Simulation summary

SevenNet-l3i5 (machine-learned potential) gives cubic MgGdCu2 (Fm-3m) a longitudinal speed of sound in a polycrystal of 3.794 km/s, a transverse speed of sound in a polycrystal of 1.860 km/s and an elastic Debye temperature of 234.7 K.
hybrid DFT (HSE06) gives Mg4CoPt3Sb4 (P-43m) a longitudinal speed of sound in a polycrystal of 4.370 km/s, a transverse speed of sound in a polycrystal of 2.283 km/s and an elastic Debye temperature of 280.3 K.